We ran r2SCAN on orthorhombic ordered GaP0.25As0.5Sb0.25 (#25) and found that its minimum optical phonon frequency ω_min at the Γ point (imaginary modes negative) is 61.96 cm⁻¹, its lattice thermal conductivity (κ_xx + κ_yy + κ_zz)/3 at 300 K is 23.98 W/(m K) and its average κ_L at 300 K (isotopically pure) is 24.53 W/(m K).
We ran MEAM (force field) on PtNi5 (P-6m2) (+1.5% biaxial strain in the (0001) plane, other dimensions held) and found that its minimum optical phonon frequency ω_min at the Γ point (imaginary modes negative) is 57.71 cm⁻¹.
When BAl2P3 (Immm) is calculated with HSE03, the minimum optical phonon frequency ω_min at the Γ point (imaginary modes negative) is -534.0 cm⁻¹.
When monoclinic Ba2Ag5LaSe5S (#8) (+0.5% (010) biaxial strain) is calculated with r2SCAN, the minimum optical phonon frequency ω_min at the Γ point (imaginary modes negative) is 32.13 cm⁻¹, the ⟨ε_∞⟩ is 6.939 and the polarization-averaged long-wavelength refractive index is 2.634.
When orthorhombic CsRbPdCl4 (#47) is calculated with N12, the minimum optical phonon frequency ω_min at the Γ point (imaginary modes negative) is 46.94 cm⁻¹, the ⟨ε_∞⟩ is 2.505 and the polarization-averaged long-wavelength refractive index is 1.583.
We ran PBEsol on rhombohedral BaIrCuZn (#160) and found that its minimum optical phonon frequency ω_min at the Γ point (imaginary modes negative) is 45.77 cm⁻¹.
We ran PBEsol on monoclinic SrRuO4F (#12) (with the lattice vectors of CaRuO4F) and found that its minimum optical phonon frequency ω_min at the Γ point (imaginary modes negative) is -54.31 cm⁻¹.
When orthorhombic LuGa2N3 (#44) is calculated with HSE06, the minimum optical phonon frequency ω_min at the Γ point (imaginary modes negative) is 115.7 cm⁻¹.
We ran r2SCAN+D4 on tetragonal Cs2TlCl5 (#107) and found that its minimum optical phonon frequency ω_min at the Γ point (imaginary modes negative) is 27.63 cm⁻¹, its ⟨ε_∞⟩ is 2.732 and its polarization-averaged long-wavelength refractive index is 1.653.
When orthorhombic Hf2Nb2CN2 (#44) is calculated with PBEsol, the minimum optical phonon frequency ω_min at the Γ point (imaginary modes negative) is 127.3 cm⁻¹, the electron-phonon coupling strength λ is 0.368 and the conduction-electron mean free path at 300 K is 5.912 nm.
We ran MACE-MPA-0 (machine-learned potential) on tetragonal KAlSiO4 (#82) and found that its minimum optical phonon frequency ω_min at the Γ point (imaginary modes negative) is 75.90 cm⁻¹.
When trigonal ordered Na0.5K0.5TaS2 (#164) is calculated with PET-MAD-S 1.6 (machine-learned potential), the minimum optical phonon frequency ω_min at the Γ point (imaginary modes negative) is 42.19 cm⁻¹, the lattice thermal conductivity (κ_xx + κ_yy + κ_zz)/3 at 300 K is 12.32 W/(m K), the κ_L perpendicular to c at 300 K is 16.66 W/(m K), the c-axis component of the lattice thermal conductivity tensor at 300 K is 3.653 W/(m K) and the average κ_L at 300 K (isotopically pure) is 12.42 W/(m K).
We ran r2SCAN on Pb5Se4Te (R-3m) and found that its minimum optical phonon frequency ω_min at the Γ point (imaginary modes negative) is 21.38 cm⁻¹.
We ran PBEsol on rhombohedral ZnTlAs3O6 (#146) and found that its minimum optical phonon frequency ω_min at the Γ point (imaginary modes negative) is 36.05 cm⁻¹, its ⟨ε_∞⟩ is 4.219, its polarization-averaged long-wavelength refractive index is 2.054 and its birefringence n_∥ − n_⊥ relative to the optic axis is 0.091.
When trigonal SrPbS2O8 (#164) is calculated with HSE06, the minimum optical phonon frequency ω_min at the Γ point (imaginary modes negative) is -75.84 cm⁻¹.
When Mg2V2Zr (I4/mmm) is calculated with r2SCAN (remark: not the ground state; doubtful), the minimum optical phonon frequency ω_min at the Γ point (imaginary modes negative) is 86.57 cm⁻¹.